formula, symmetry, theory, largest spin moment on one atom [μB]
Zn₅FeO₆, Cm, PBE, 3.288